First-principles data

Li$_{2}$BaSbH (Cmcm) / r2SCAN shifted to the HSE06 gap / refractive index n along [100] at λ = 589 nm: 3.02 / refractive index for 589 nm light polarised parallel to the b-axis: 3.35 / refractive index for 589 nm light polarised parallel to the c-axis: 3.52
zirconium nickel telluride (Zr$_{6}$NiTe$_{2}$) (P-62m) / r2SCAN meta-GGA (remark: metallic, and in good metals electrons carry most of the heat) / bulk-to-shear modulus ratio: 1.82 / speed of sound (longitudinal): 5.30 km/s / shear sound velocity: 2.99 km/s / mean sound speed: 3.32 km/s / θ$_{D}$: 357 K / minimum phonon thermal conductivity: 0.82 W/(m K)
NaLaTi2O6 (R3) / r2SCAN shifted to the HSE06 gap / zero-frequency electronic refractive index: 2.24 / electronic dielectric constant: 5.02 / real part of the complex refractive index at 589 nm: 2.32 / long-wavelength birefringence: 0.045 / birefringence at 589 nm: 0.049 / ν$_{d}$: 20
Rh-Pd-Al compound RhPdAl$_{4}$ (C2/m) / r2SCAN meta-GGA / optical reflectivity R at 450 nm: 51 % / optical reflectivity R at 550 nm: 49 % / optical reflectivity R at 633 nm: 52 % / optical reflectivity R at 650 nm: 52 %